First-principles data

| Formula | Space group | System | Theory | Result |
|---|---|---|---|---|
| Cu2Au6In | Immm | - | HSE06 | density of states within about 0.2 eV of the Fermi level 0.252 states/eV per atom |
| Nb3MoRu2 | #123 | +2% biaxial (001) strain at constant perpendicular cell length | HSE06 | density of states within about 0.2 eV of the Fermi level 0.474 states/eV per atom |
| CaCoSb2 | #129 | under 8 GPa pressure | LDA | density of states within about 0.2 eV of the Fermi level 0.593 states/eV per atom; spin polarisation near the Fermi level 9.92 %; largest spin moment on one atom 0.434 μB; orbital moment of the most magnetic element 0.031 μB |
| YSi2 | #191 | - | rSCAN | density of states within about 0.2 eV of the Fermi level 0.544 states/eV per atom; mean Fermi velocity 7.542 10⁵ m/s |